DFT results

When a surface O atom (bonded to 2 Hf, and to Hf of the adsorbate; 0.1 Å below the adsorbate-free surface's top heavy atom; O-Hf 2.13 to 2.15 Å, O-adsorbate Hf 2.00 Å) beside the adsorbed product of the step O-H* + O-Hf(NMe2)3* → (O)2Hf(NMe2)2* + HNMe2 (earlier: Hf(NMe2)4 binds at O-H and loses NMe2 as HNMe2) on OH-terminated m-HfO2(001) (7.6 bridging OH nm⁻²) (coverage = 0.95/nm2) is calculated with PBEsol ΔSCF on r2SCAN+rVV10 geometries (remark: its lab check passed, but had no case like this; the product may have lower forms), the O 1s BE (vs. E_vac of the adsorbate-free surface, one-point calibration to experiment) is 535.94 eV and the E_B(O 1s) − E_B(substrate O 1s) is 0.54 eV.